Relaxed structures from a DFT study of an N vacancy near the interface of Si2N2O on Si(001)

They can include metastable forms and reference structures, such as a clean host or a free molecule. Learned potentials proposed many of the starting structures, and made any amorphous part.

A periodic cell (H8N49O25Si161, net moment 1 μB), relaxed in r2SCAN:
243
Lattice="11.5491 0 0 0 11.5491 0 -0.0578 0.2343 28.0609" pbc="T T T"
N 11.329 0.216 0.13
O 7.352 7.55 0.104
N 3.493 3.311 0.323
Si 6.545 11.479 0.693
Si 9.514 3.891 0.751
Si 1.375 0.314 0.885
Si 5.089 3.692 0.902
Si 5.88 7.667 0.879
Si 1.361 7.777 0.907
Si 9.71 0.08 0.974
Si 10.479 7.802 0.988
Si 2.081 4.01 1.133
Si 1.894 9.806 2.045
Si 5.82 1.817 2.097
Si 9.629 5.865 2.077
Si 5.956 9.659 2.125
Si 5.584 5.712 2.157
Si 9.542 2.041 2.253
Si 1.924 5.978 2.347
Si 9.758 9.666 2.253
Si 1.673 2.074 2.399
Si 7.641 5.82 3.427
Si 3.892 9.764 3.385
Si 3.809 1.925 3.476
Si 7.63 1.993 3.582
Si 11.479 5.781 3.591
Si 7.791 9.624 3.576
Si 0.091 9.746 3.622
Si 11.37 2.034 3.741
Si 3.829 5.932 3.675
Si 7.697 0.04 4.911
Si 3.827 0.056 4.886
Si 3.829 3.888 4.865
Si 7.67 3.946 4.886
Si 7.681 7.703 4.911
Si 11.535 7.764 4.923
Si 3.866 7.896 4.914
Si 11.514 0.075 5.017
Si 11.478 3.949 5.04
Si 5.743 3.943 6.244
Si 1.926 0.081 6.3
Si 5.756 0.069 6.255
Si 9.577 0.056 6.333
Si 1.924 3.905 6.272
Si 9.541 3.943 6.328
Si 1.925 7.788 6.275
Si 5.768 7.806 6.298
Si 9.602 7.753 6.295
Si 5.759 2.017 7.606
Si 1.929 5.835 7.618
Si 5.734 5.848 7.633
Si 1.917 2.007 7.654
Si 9.581 2.005 7.662
Si 9.584 5.846 7.684
Si 1.9 9.706 7.652
Si 5.759 9.729 7.657
Si 9.573 9.681 7.674
Si 3.846 2.033 8.992
Si 7.657 2.015 9.01
Si 11.524 2.012 9.002
Si -0.002 5.814 8.992
Si 3.819 5.825 9.012
Si 7.649 5.84 9.024
Si 3.83 9.724 9.017
Si 7.657 9.728 9.046
Si 11.525 9.703 9.013
Si -0.01 7.744 10.327
Si 3.82 7.765 10.329
Si 3.836 0.134 10.363
Si 7.66 0.125 10.402
Si 11.526 0.101 10.367
Si -0.015 3.91 10.407
Si 3.815 3.912 10.417
Si 7.663 3.91 10.412
Si 7.643 7.773 10.354
Si 9.602 7.756 11.649
Si 9.606 0.118 11.732
Si 1.912 0.174 11.718
Si 5.719 7.731 11.698
Si 1.908 7.774 11.687
Si 5.73 0.138 11.764
Si 1.891 3.909 11.809
Si 5.737 3.889 11.784
Si 9.602 3.901 11.776
Si 5.691 9.684 12.974
Si 9.6 9.68 12.976
Si 1.897 9.754 12.954
Si 5.753 5.823 13.104
Si 1.919 5.886 13.101
Si 9.576 5.881 13.059
Si 5.725 2.02 13.247
Si 9.643 1.985 13.194
Si 1.882 2.005 13.254
Si 7.632 9.572 14.241
Si 3.776 9.692 14.329
Si -0.007 9.844 14.287
Si 11.499 6 14.388
Si 3.852 5.81 14.485
Si 7.679 5.807 14.47
Si 7.718 1.949 14.558
Si 3.791 1.996 14.689
Si 11.515 2.046 14.696
Si 3.802 7.798 15.713
Si -0.01 8.007 15.662
Si 7.586 11.384 15.657
Si 0.012 4.193 15.845
Si 7.583 7.769 15.757
Si 7.836 3.926 15.899
Si 3.776 11.451 15.879
Si 3.8 4.015 16.047
Si 11.427 11.508 15.959
Si 9.565 8.23 16.893
Si 5.762 10.686 16.979
Si 1.882 7.868 17.053
Si 5.638 8.193 17.107
Si 5.883 3.736 17.166
Si 1.842 11.12 17.24
Si 9.341 11.138 17.159
Si 9.764 4.437 17.328
Si 1.818 4.638 17.306
O 9.209 1.02 17.999
N 1.745 6.302 18.011
N 1.988 9.448 17.959
N 9.13 9.605 18.063
N 6.06 2.276 18.203
H 10.08 3.367 18.301
O 1.51 3.524 18.498
Si 9.836 6.611 18.459
O 5.336 7.338 18.53
N 2.026 0.698 18.569
N 6.271 4.746 18.586
Si 5.904 0.614 18.74
N 8.342 7.163 19.153
Si 1.739 2.212 19.416
Si 5.491 5.988 19.428
Si 3.558 0.484 19.533
Si 8.733 1.486 19.455
Si 6.603 3.319 19.465
Si 8.399 8.857 19.483
Si 1.189 6.575 19.647
N 11.131 7.162 19.582
Si 1.9 9.478 19.665
N 7.32 0.556 19.863
N 3.363 2.131 19.997
N 8.196 3.062 19.953
H 7.993 6.664 19.963
N 4.096 5.197 20.062
O 6.918 9.372 20.057
O 0.348 9.742 20.141
N 2.252 7.895 20.334
O 10.009 1.165 20.421
N 2.91 10.655 20.497
Si 4.105 3.473 20.687
Si 11.017 8.479 20.694
O 5.7 3.17 20.83
N 1.31 5.347 20.794
N 0.76 2.498 20.901
O 6.361 6.315 20.857
N 9.393 8.879 20.911
Si 2.955 5.489 21.291
Si 6.038 9.518 21.425
Si 10.799 2.05 21.536
Si 7.408 0.392 21.555
N 4.819 8.356 21.636
Si 8.393 3.283 21.671
O 10.007 3.478 21.781
Si 1.294 3.905 21.771
N 3.014 3.89 21.893
Si 3.11 8.072 21.86
N 5.933 11.129 21.953
H 7.688 4.458 22.16
Si 5.911 7.129 22.182
O 0.053 8.161 22.18
Si 2.523 10.816 22.16
N 8.614 11.001 22.305
Si 8.835 9.353 22.427
N 7.977 1.787 22.48
N 3.025 6.549 22.609
N 7.129 8.567 22.579
O 1.123 11.459 22.635
N 2.61 9.294 22.904
O 3.595 11.729 22.882
N 10.725 1.361 23.141
Si 5.129 0.323 23.274
Si 9.094 0.73 23.384
N 5.165 2.032 23.375
N 0.766 4.243 23.435
H 6.036 2.534 23.49
N 5.393 6.193 23.529
H 6.841 8.812 23.534
Si 11.149 8.061 23.728
Si 0.799 1.024 23.792
N 2.162 2.091 23.93
O 7.926 6.18 23.89
N 9.782 9.15 23.867
N 10.529 6.514 23.951
Si 3.744 5.897 24.06
Si 3.835 2.551 24.298
Si 11.308 5.105 24.439
N 3.456 4.253 24.471
Si 2.222 9.375 24.572
Si 1.841 3.62 24.66
Si 6.549 5.896 24.697
Si 9.206 5.965 24.839
N 0.934 8.21 24.807
N 5.474 11.319 24.837
H 1.8 10.713 24.858
N 8.516 11.562 24.876
N 9.848 4.372 25.024
H 5.18 10.396 25.138
O 6.678 4.395 25.233
O 0.517 0.635 25.35
Si 9.198 10.035 25.253
N 3.238 6.751 25.458
O 3.485 9.281 25.654
O 6.4 7.053 25.829
N 0.674 5.54 25.877
Si 1.531 6.985 25.886
N 4.099 2.009 25.952
O 8.045 9.146 25.99
Si 5.413 0.938 26.101
N 6.852 1.916 26.155
N 9.792 1.732 26.286
N 1.587 3.197 26.324
O 8.895 6.671 26.269
O 10.384 10.468 26.274
Si 8.26 0.96 26.368
Si 10.976 0.462 26.508
Si 9.754 3.427 26.455
Si 6.895 3.568 26.642
Si 7.68 7.701 26.616
Si 3.56 7.972 26.649
Si 2.918 2.402 27.134
Si 0.796 4.407 27.259
N 8.372 3.839 27.404
N 1.993 7.724 27.377
O 5.753 4.213 27.535
O 5.434 11.626 27.483
H 10.007 8.201 27.639
N 10.784 3.982 27.689
O 4.724 8.101 27.721
O 2.391 0.978 27.764
N 8.147 0.262 27.988

A periodic cell (H8N49O25Si161, net moment 1 μB), relaxed in r2SCAN:
243
Lattice="11.5491 0 0 0 11.5491 0 -0.0578 0.2343 28.0609" pbc="T T T"
N 11.331 0.214 0.144
O 7.355 7.518 0.102
N 3.498 3.311 0.341
Si 9.501 3.902 0.728
Si 6.538 11.472 0.672
Si 1.376 0.322 0.885
Si 5.089 3.687 0.924
Si 5.884 7.657 0.857
Si 1.37 7.777 0.9
Si 9.707 0.085 0.969
Si 10.48 7.808 0.989
Si 2.079 4.013 1.128
Si 1.896 9.808 2.046
Si 5.811 1.804 2.107
Si 9.621 5.871 2.075
Si 5.96 9.65 2.114
Si 9.529 2.049 2.246
Si 5.572 5.719 2.166
Si 1.921 5.978 2.35
Si 9.761 9.673 2.253
Si 1.668 2.081 2.402
Si 7.635 5.82 3.433
Si 3.893 9.762 3.387
Si 3.801 1.916 3.484
Si 7.625 1.989 3.586
Si 11.474 5.779 3.591
Si 7.79 9.622 3.574
Si 0.091 9.749 3.622
Si 11.36 2.041 3.739
Si 3.821 5.934 3.683
Si 3.821 0.051 4.89
Si 3.826 3.886 4.865
Si 7.665 3.943 4.887
Si 7.678 7.705 4.911
Si 11.531 7.765 4.918
Si 3.859 7.897 4.918
Si 7.695 11.586 4.912
Si 11.508 0.079 5.015
Si 11.471 3.95 5.043
Si 5.738 3.943 6.245
Si 1.919 0.079 6.301
Si 5.753 0.068 6.257
Si 9.574 0.054 6.336
Si 1.92 3.902 6.272
Si 9.535 3.943 6.331
Si 1.917 7.789 6.278
Si 5.763 7.806 6.299
Si 9.599 7.751 6.297
Si 5.755 2.017 7.609
Si 1.926 5.832 7.621
Si 5.728 5.846 7.638
Si 1.913 2.006 7.657
Si 9.574 2.004 7.665
Si 9.578 5.844 7.69
Si 1.891 9.706 7.66
Si 5.755 9.73 7.663
Si 9.569 9.681 7.682
Si 3.841 2.032 8.995
Si 7.651 2.015 9.015
Si 11.518 2.01 9.002
Si -0.006 5.809 8.994
Si 3.815 5.824 9.017
Si 7.643 5.841 9.03
Si 3.824 9.723 9.021
Si 11.518 9.702 9.022
Si 7.651 9.729 9.054
Si -0.017 7.739 10.329
Si 3.814 7.764 10.333
Si 3.831 0.136 10.368
Si 7.653 0.127 10.409
Si 11.518 0.103 10.372
Si -0.022 3.905 10.411
Si 3.811 3.911 10.422
Si 7.655 3.91 10.417
Si 7.634 7.774 10.36
Si 9.599 0.119 11.741
Si 1.906 0.172 11.723
Si 5.711 7.734 11.708
Si 1.901 7.771 11.69
Si 9.593 7.756 11.653
Si 5.722 0.139 11.776
Si 1.885 3.906 11.817
Si 5.73 3.889 11.796
Si 9.595 3.901 11.784
Si 5.684 9.685 12.986
Si 9.591 9.681 12.982
Si 1.889 9.751 12.956
Si 5.745 5.825 13.115
Si 1.911 5.885 13.107
Si 9.565 5.881 13.064
Si 9.631 1.985 13.206
Si 1.878 2.003 13.262
Si 5.719 2.02 13.264
Si 7.626 9.573 14.251
Si 3.763 9.695 14.332
Si -0.014 9.845 14.288
Si 11.488 6.003 14.389
Si 3.841 5.812 14.494
Si 7.672 5.804 14.476
Si 7.71 1.945 14.576
Si 3.782 1.997 14.702
Si 11.508 2.046 14.698
Si 3.791 7.803 15.718
Si -0.016 8.01 15.664
Si 7.572 11.376 15.679
Si 0.002 4.198 15.845
Si 7.584 7.767 15.763
Si 7.824 3.929 15.914
Si 3.759 11.447 15.887
Si 11.408 11.507 15.96
Si 3.794 4.02 16.065
Si 9.566 8.218 16.905
Si 5.738 10.683 16.998
Si 1.872 7.879 17.066
Si 5.635 8.188 17.108
Si 5.877 3.745 17.2
Si 1.818 11.128 17.25
Si 9.331 11.118 17.182
Si 9.76 4.426 17.337
Si 1.802 4.65 17.316
O 9.214 1.001 18.012
N 1.734 6.312 18.008
N 1.96 9.46 17.963
N 9.139 9.582 18.066
N 6.057 2.272 18.203
H 10.076 3.335 18.283
O 1.47 3.531 18.488
Si 9.847 6.597 18.47
O 5.326 7.328 18.509
N 1.989 0.713 18.565
N 6.272 4.751 18.612
Si 5.873 0.605 18.764
N 8.347 7.134 19.135
Si 1.708 2.227 19.422
Si 3.53 0.504 19.526
Si 8.723 1.457 19.473
Si 6.602 3.311 19.476
Si 5.506 6.011 19.468
Si 8.396 8.824 19.505
N 11.126 7.163 19.584
Si 1.187 6.59 19.66
Si 1.86 9.487 19.678
N 7.31 0.526 19.857
H 7.985 6.64 19.945
N 3.338 2.154 19.977
N 8.191 3.037 19.953
O 6.931 9.304 20.041
N 4.102 5.206 20.068
O 0.311 9.74 20.148
N 2.234 7.91 20.328
O 10.01 1.154 20.429
N 2.86 10.685 20.504
Si 4.098 3.484 20.682
Si 10.986 8.474 20.72
O 5.685 3.152 20.826
N 1.318 5.35 20.787
Si 5.537 9.797 20.792
N 0.742 2.51 20.907
O 6.362 6.399 20.857
N 9.367 8.853 20.932
Si 2.963 5.499 21.3
Si 7.386 0.322 21.562
Si 10.782 2.05 21.551
N 4.796 8.422 21.557
Si 8.369 3.252 21.679
O 9.982 3.472 21.792
Si 1.294 3.915 21.77
N 3.012 3.894 21.893
Si 3.12 8.084 21.854
N 5.896 11.114 21.911
H 7.64 4.422 22.144
Si 5.987 7.324 22.17
O 0.049 8.139 22.187
Si 2.495 10.826 22.18
N 8.592 10.956 22.321
N 7.965 1.748 22.468
Si 8.722 9.278 22.455
N 3.006 6.567 22.607
O 1.101 11.473 22.651
N 7.252 8.381 22.754
N 2.584 9.297 22.901
O 3.575 11.732 22.895
Si 5.128 0.305 23.235
N 10.709 1.363 23.157
Si 9.08 0.691 23.37
N 5.158 2.021 23.371
N 0.776 4.258 23.432
H 6.031 2.525 23.45
N 5.394 6.283 23.494
Si 11.13 8.067 23.735
H 6.944 8.649 23.69
Si 0.788 1.042 23.804
N 2.16 2.105 23.937
O 7.944 6.012 23.908
N 9.79 9.161 23.876
Si 3.773 5.929 24.036
N 10.524 6.51 23.966
Si 3.842 2.563 24.285
Si 11.32 5.111 24.438
N 3.471 4.273 24.46
Si 2.207 9.378 24.569
Si 1.859 3.643 24.654
Si 6.527 5.891 24.657
N 0.925 8.209 24.814
N 5.488 11.332 24.811
Si 9.215 5.931 24.856
H 1.774 10.711 24.857
N 8.528 11.555 24.893
N 9.887 4.349 25.038
H 5.327 10.376 25.099
O 6.55 4.391 25.243
Si 9.214 10.024 25.255
O 0.521 0.658 25.369
N 3.242 6.758 25.455
O 3.467 9.298 25.66
O 6.429 7.047 25.809
N 0.68 5.545 25.885
Si 1.537 6.99 25.878
N 4.106 2.019 25.95
O 8.069 9.15 26.034
Si 5.416 0.939 26.074
N 6.856 1.919 26.166
N 9.792 1.724 26.324
N 1.604 3.212 26.327
O 8.918 6.666 26.276
O 10.394 10.465 26.294
Si 8.259 0.955 26.363
Si 10.976 0.455 26.514
Si 9.767 3.416 26.457
Si 6.88 3.578 26.628
Si 7.695 7.688 26.606
Si 3.562 7.981 26.633
Si 2.928 2.409 27.128
Si 0.797 4.413 27.253
N 8.373 3.857 27.38
N 1.998 7.722 27.382
O 5.435 11.624 27.466
O 5.786 4.215 27.59
H 10.013 8.198 27.641
N 10.791 3.975 27.705
O 4.727 8.104 27.713
O 2.398 0.99 27.778
N 8.141 0.259 27.999

A periodic cell (H8N49O25Si161, charge +3), relaxed in r2SCAN:
243
Lattice="11.5491 0 0 0 11.5491 0 -0.0578 0.2343 28.0609" pbc="T T T"
N 11.322 0.216 0.138
O 7.347 7.55 0.11
N 3.482 3.315 0.342
Si 9.506 3.892 0.738
Si 6.542 11.478 0.679
Si 1.365 0.319 0.881
Si 5.077 3.691 0.903
Si 5.876 7.668 0.867
Si 1.361 7.777 0.901
Si 9.707 0.082 0.966
Si 10.469 7.806 0.992
Si 2.064 4.017 1.126
Si 5.811 1.815 2.116
Si 9.62 5.866 2.087
Si 5.952 9.658 2.134
Si 1.89 9.805 2.057
Si 5.581 5.718 2.169
Si 9.535 2.046 2.262
Si 9.758 9.669 2.261
Si 1.67 2.081 2.411
Si 1.919 5.979 2.354
Si 7.636 5.816 3.437
Si 3.887 9.767 3.39
Si 3.802 1.912 3.486
Si 7.626 1.989 3.591
Si 11.472 5.781 3.596
Si 7.787 9.625 3.578
Si 0.09 9.75 3.627
Si 11.365 2.034 3.749
Si 3.825 5.928 3.677
Si 3.826 0.051 4.903
Si 3.824 3.886 4.875
Si 7.662 3.944 4.901
Si 7.68 7.701 4.915
Si 11.53 7.764 4.928
Si 3.857 7.894 4.919
Si 7.695 11.585 4.924
Si 11.513 0.075 5.031
Si 11.475 3.954 5.054
Si 1.925 0.078 6.309
Si 5.754 0.069 6.265
Si 9.574 0.055 6.342
Si 1.923 3.897 6.28
Si 5.738 3.936 6.252
Si 9.536 3.937 6.335
Si 1.919 7.787 6.278
Si 5.764 7.805 6.295
Si 9.598 7.753 6.298
Si 5.753 2.014 7.62
Si 1.925 5.834 7.624
Si 5.729 5.847 7.638
Si 1.913 2.001 7.666
Si 9.577 2.002 7.673
Si 9.581 5.846 7.69
Si 1.896 9.7 7.662
Si 5.758 9.725 7.664
Si 9.572 9.68 7.684
Si 3.843 2.029 9.001
Si 7.653 2.014 9.018
Si 11.521 2.009 9.005
Si -0.005 5.805 8.991
Si 3.818 5.82 9.015
Si 7.644 5.834 9.026
Si 3.828 9.722 9.019
Si 11.522 9.701 9.018
Si 7.655 9.727 9.05
Si -0.014 7.738 10.319
Si 3.816 7.763 10.327
Si 3.83 0.127 10.365
Si 7.656 0.121 10.405
Si 11.52 0.098 10.366
Si -0.021 3.906 10.405
Si 3.809 3.91 10.417
Si 7.658 3.91 10.413
Si 7.642 7.773 10.351
Si 9.601 7.747 11.647
Si 9.604 0.114 11.736
Si 1.906 0.172 11.718
Si 5.718 7.727 11.698
Si 1.902 7.771 11.682
Si 5.725 0.135 11.769
Si 1.884 3.907 11.81
Si 5.731 3.886 11.788
Si 9.6 3.898 11.778
Si 1.889 9.749 12.944
Si 5.688 9.68 12.972
Si 9.596 9.674 12.969
Si 5.751 5.822 13.102
Si 1.911 5.884 13.095
Si 9.567 5.876 13.056
Si 1.877 2.003 13.249
Si 5.718 2.015 13.247
Si 9.635 1.985 13.192
Si 7.634 9.56 14.241
Si 3.764 9.689 14.324
Si -0.009 9.845 14.288
Si 11.492 6 14.388
Si 3.842 5.81 14.48
Si 7.675 5.798 14.471
Si 7.713 1.944 14.559
Si 3.78 1.994 14.688
Si 11.511 2.048 14.694
Si 7.576 11.376 15.649
Si 3.79 7.795 15.705
Si -0.025 8.007 15.659
Si -0.002 4.196 15.842
Si 7.573 7.76 15.758
Si 7.826 3.921 15.901
Si 3.771 11.445 15.87
Si 3.791 4.014 16.04
Si 11.418 11.512 15.952
Si 9.555 8.227 16.9
Si 5.754 10.688 16.982
Si 1.871 7.868 17.062
Si 5.625 8.187 17.11
Si 5.87 3.734 17.179
Si 1.833 11.118 17.248
Si 9.332 11.135 17.169
Si 9.755 4.432 17.338
Si 1.807 4.642 17.317
O 9.19 1.018 17.989
N 1.736 6.305 18.005
N 1.975 9.447 17.951
N 9.118 9.6 18.054
N 6.052 2.276 18.196
H 10.088 3.353 18.292
O 1.5 3.518 18.486
Si 9.829 6.609 18.47
O 5.325 7.334 18.522
N 2.022 0.698 18.56
N 6.263 4.747 18.582
Si 5.895 0.618 18.75
N 8.331 7.163 19.142
Si 1.731 2.211 19.419
Si 5.48 5.987 19.434
Si 3.551 0.483 19.539
Si 8.726 1.485 19.456
Si 6.599 3.319 19.467
Si 8.387 8.854 19.49
N 11.123 7.16 19.577
Si 1.183 6.577 19.658
Si 1.888 9.478 19.67
N 7.312 0.556 19.859
N 8.193 3.064 19.945
H 7.971 6.662 19.949
N 3.358 2.131 19.988
O 6.905 9.372 20.045
N 4.086 5.194 20.059
O 0.333 9.74 20.125
N 2.242 7.896 20.33
O 10.006 1.16 20.41
N 2.899 10.656 20.492
Si 4.099 3.47 20.689
Si 11.008 8.48 20.694
O 5.693 3.166 20.827
N 1.304 5.342 20.791
N 0.755 2.493 20.896
O 6.356 6.315 20.852
N 9.382 8.877 20.909
Si 2.949 5.484 21.295
Si 6.028 9.517 21.421
Si 10.793 2.043 21.532
Si 7.4 0.391 21.556
N 4.812 8.351 21.627
Si 8.392 3.287 21.669
O 10.007 3.475 21.773
Si 1.285 3.9 21.771
N 3.006 3.885 21.894
Si 3.105 8.07 21.861
N 5.925 11.129 21.948
H 7.687 4.462 22.155
Si 5.905 7.128 22.181
O 0.046 8.165 22.177
Si 2.518 10.817 22.162
N 8.605 10.999 22.304
Si 8.825 9.351 22.429
N 7.974 1.788 22.473
N 3.014 6.548 22.609
N 7.121 8.566 22.574
O 1.116 11.456 22.633
O 3.59 0.19 22.872
N 2.61 9.295 22.904
N 10.72 1.359 23.14
Si 5.123 0.323 23.271
Si 9.09 0.729 23.378
N 5.165 2.032 23.381
N 0.758 4.24 23.435
H 6.034 2.538 23.485
N 5.384 6.196 23.531
H 6.828 8.815 23.527
Si 11.143 8.063 23.726
Si 0.794 1.021 23.79
N 2.158 2.088 23.935
O 7.918 6.185 23.899
N 9.774 9.149 23.87
N 10.522 6.515 23.95
Si 3.737 5.898 24.06
Si 3.832 2.555 24.294
Si 11.298 5.105 24.434
N 3.449 4.254 24.473
Si 2.218 9.38 24.57
Si 1.837 3.618 24.654
Si 6.538 5.9 24.7
Si 9.2 5.971 24.842
N 0.926 8.217 24.807
N 5.465 11.319 24.837
H 1.804 10.72 24.855
N 8.515 11.564 24.878
N 9.84 4.374 25.029
H 5.181 10.392 25.136
O 6.665 4.399 25.244
Si 9.193 10.033 25.254
O 0.51 0.638 25.353
N 3.228 6.749 25.463
O 3.477 9.283 25.662
O 6.388 7.053 25.84
N 0.658 5.546 25.881
Si 1.52 6.99 25.88
N 4.095 2.016 25.958
O 8.039 9.153 26.005
Si 5.403 0.938 26.095
N 6.846 1.914 26.169
N 9.785 1.733 26.305
N 1.584 3.203 26.328
O 8.891 6.676 26.276
O 10.371 10.47 26.289
Si 8.254 0.96 26.359
Si 10.967 0.461 26.502
Si 9.747 3.429 26.453
Si 6.888 3.568 26.641
Si 7.673 7.703 26.613
Si 3.552 7.971 26.644
Si 2.913 2.409 27.128
Si 0.786 4.414 27.247
N 8.366 3.841 27.411
N 1.982 7.724 27.381
O 5.423 11.631 27.489
O 5.753 4.207 27.553
H 10 8.196 27.644
N 10.78 3.98 27.697
O 4.705 8.098 27.736
O 2.392 0.99 27.784
N 8.141 0.264 28.002

A periodic cell (H8N49O25Si161, charge -1), relaxed in r2SCAN:
243
Lattice="11.5491 0 0 0 11.5491 0 -0.0578 0.2343 28.0609" pbc="T T T"
O 7.34 7.518 0.078
N 11.332 0.215 0.154
N 3.496 3.301 0.372
Si 9.494 3.933 0.731
Si 6.545 11.503 0.719
Si 1.375 0.301 0.9
Si 5.089 3.695 0.934
Si 1.345 7.737 0.918
Si 5.882 7.658 0.851
Si 9.707 0.097 0.975
Si 10.463 7.807 0.997
Si 2.072 4.004 1.142
Si 1.894 9.783 2.042
Si 5.828 1.828 2.136
Si 9.613 5.879 2.096
Si 5.963 9.649 2.116
Si 9.537 2.066 2.243
Si 5.572 5.726 2.173
Si 9.759 9.68 2.254
Si 1.668 2.067 2.412
Si 1.909 5.959 2.376
Si 7.63 5.824 3.446
Si 3.894 9.755 3.384
Si 3.806 1.921 3.49
Si 7.645 2.004 3.601
Si 11.465 5.772 3.612
Si 7.791 9.622 3.576
Si 0.092 9.739 3.622
Si 11.361 2.04 3.747
Si 3.821 5.933 3.69
Si 3.828 0.048 4.885
Si 3.831 3.887 4.871
Si 7.677 3.951 4.901
Si 7.683 7.708 4.916
Si 11.534 7.763 4.927
Si 3.862 7.897 4.921
Si 7.705 11.589 4.909
Si 11.513 0.072 5.014
Si 11.474 3.944 5.058
Si 5.762 0.065 6.249
Si 5.746 3.941 6.246
Si 1.928 0.077 6.295
Si 1.928 3.903 6.278
Si 9.542 3.945 6.348
Si 1.924 7.789 6.283
Si 5.77 7.806 6.299
Si 9.603 7.75 6.302
Si 9.578 11.598 6.336
Si 5.77 2.012 7.601
Si 1.937 5.832 7.627
Si 5.738 5.844 7.634
Si 1.927 2 7.653
Si 9.581 1.997 7.668
Si 9.589 5.849 7.701
Si 1.903 9.709 7.658
Si 5.767 9.73 7.657
Si 9.575 9.679 7.683
Si -0.018 2.003 8.995
Si 3.861 2.023 8.985
Si 7.659 2.009 9.017
Si 0.007 5.815 9.001
Si 3.832 5.822 9.016
Si 7.647 5.841 9.031
Si 3.84 9.722 9.016
Si 11.529 9.707 9.013
Si 7.658 9.725 9.051
Si 0.005 7.754 10.323
Si 3.834 7.763 10.328
Si -0.015 0.101 10.369
Si 3.858 0.132 10.362
Si 7.666 0.118 10.407
Si -0.005 3.896 10.399
Si 3.839 3.901 10.406
Si 7.672 3.908 10.413
Si 7.627 7.773 10.361
Si 9.601 7.76 11.621
Si 9.613 0.118 11.736
Si 1.932 0.162 11.706
Si 5.711 7.748 11.731
Si 1.927 7.787 11.682
Si 5.745 0.121 11.781
Si 1.911 3.889 11.785
Si 5.752 3.886 11.794
Si 9.615 3.888 11.776
Si 9.604 5.886 13.021
Si 5.655 9.693 13.034
Si 9.589 9.672 12.959
Si 1.949 9.761 12.962
Si 5.745 5.821 13.117
Si 1.934 5.871 13.053
Si 1.922 1.992 13.231
Si 5.752 2.011 13.25
Si 9.65 1.976 13.215
Si 0.004 9.816 14.218
Si -0.016 5.974 14.344
Si 7.632 9.584 14.25
Si 7.716 5.822 14.418
Si 3.762 9.822 14.441
Si 3.817 5.824 14.478
Si 7.727 1.937 14.602
Si 0.009 2.006 14.667
Si 3.827 2.006 14.678
Si 0.096 7.982 15.594
Si 3.795 7.826 15.68
Si 7.653 7.753 15.737
Si 7.608 11.357 15.727
Si 0.057 4.162 15.79
Si 7.91 3.981 15.868
Si 11.479 11.449 15.886
Si 3.798 4.033 16.086
Si 3.748 11.639 16.16
Si 9.704 8.107 16.823
Si 5.665 8.156 17.022
Si 5.748 10.641 17.004
Si 5.958 4.013 17.128
Si 1.925 7.898 17.095
Si 9.454 11.042 17.117
Si 9.846 4.356 17.307
Si 1.783 4.643 17.336
Si 1.726 11.162 17.404
O 9.221 0.845 18.035
Si 4.21 1.957 17.951
N 5.877 2.445 18.025
N 1.749 6.314 18.003
N 1.983 9.45 18.033
N 9.401 9.482 17.966
H 10.065 3.202 18.197
Si 9.983 6.513 18.437
O 5.334 7.324 18.434
O 1.339 3.542 18.469
N 1.372 0.678 18.621
N 6.38 4.822 18.651
N 8.495 7.04 19.099
Si 6.301 10.659 19.241
Si 1.651 2.133 19.322
N 3.425 2.345 19.449
Si 6.574 3.257 19.377
Si 8.608 8.739 19.363
Si 8.715 1.256 19.494
Si 5.559 6.078 19.465
O 7.094 9.239 19.502
N 11.189 7.172 19.584
Si 1.235 6.577 19.664
Si 1.957 9.485 19.755
N 8.131 2.841 19.861
H 8.129 6.587 19.93
N 7.372 0.286 19.952
N 4.157 5.27 20.061
O 0.423 9.749 20.281
N 2.252 7.862 20.36
O 10.015 1.061 20.458
Si 4.095 3.515 20.497
O 5.653 3.095 20.724
Si 11.052 8.47 20.74
N 3.046 10.486 20.74
N 1.357 5.313 20.763
O 6.361 6.569 20.836
N 0.799 2.456 20.898
N 9.413 8.88 20.898
Si 4.796 10.151 20.937
Si 2.998 5.473 21.29
Si 10.811 2.013 21.5
Si 8.35 3.187 21.565
N 4.68 8.536 21.639
Si 7.289 0.29 21.66
O 9.962 3.425 21.663
Si 1.334 3.865 21.721
N 3.062 3.812 21.792
Si 3.023 8.062 21.931
H 7.643 4.406 21.95
N 5.73 11.211 22.012
Si 5.935 7.467 22.139
O 0.042 8.07 22.217
Si 2.451 10.757 22.334
Si 8.73 9.289 22.422
N 8.517 10.951 22.408
N 7.919 1.753 22.467
N 2.964 6.514 22.622
N 7.208 8.498 22.692
O 1.078 11.504 22.673
N 2.439 9.213 23.037
N 10.69 1.396 23.146
O 3.497 11.557 23.244
H 5.937 2.55 23.287
Si 5.053 0.322 23.402
Si 9.065 0.725 23.375
N 5.09 2.023 23.436
N 0.768 4.241 23.369
H 6.751 9.093 23.387
N 5.373 6.347 23.46
Si 0.768 1.098 23.809
Si 11.099 8.037 23.755
O 7.931 6.043 23.859
N 10.494 6.481 23.95
N 9.789 9.161 23.863
N 2.133 2.158 23.958
Si 3.774 5.952 24.033
Si 3.795 2.608 24.322
Si 11.282 5.066 24.358
N 3.444 4.309 24.466
Si 6.513 5.96 24.612
Si 1.818 3.714 24.691
Si 2.077 9.35 24.688
Si 9.184 5.919 24.833
N 0.826 8.15 24.913
H 1.537 10.645 24.948
N 5.548 11.344 24.938
N 8.546 11.598 24.919
N 9.853 4.332 25.015
O 6.545 4.471 25.25
Si 9.224 10.049 25.241
H 5.244 10.428 25.248
O 0.501 0.727 25.377
N 3.236 6.795 25.443
N 0.75 5.419 25.779
O 6.42 7.115 25.769
O 3.335 9.343 25.789
Si 1.526 6.919 25.876
N 4.095 2.046 25.98
Si 5.423 0.999 26.139
O 8.102 9.18 26.057
N 6.862 1.973 26.193
O 8.895 6.667 26.248
O 10.413 10.485 26.28
Si 8.254 0.985 26.384
N 9.785 1.753 26.378
N 1.606 3.17 26.363
Si 10.97 0.479 26.522
Si 9.749 3.444 26.462
Si 6.872 3.64 26.624
Si 7.691 7.715 26.579
Si 3.514 7.973 26.67
Si 2.923 2.39 27.162
Si 0.802 4.381 27.254
N 8.364 3.911 27.386
N 1.968 7.604 27.413
O 5.406 11.717 27.549
O 5.768 4.248 27.595
H 10.004 8.179 27.646
N 10.777 4.034 27.695
O 4.695 8.095 27.733
O 2.413 0.963 27.809
N 8.133 0.276 28.018
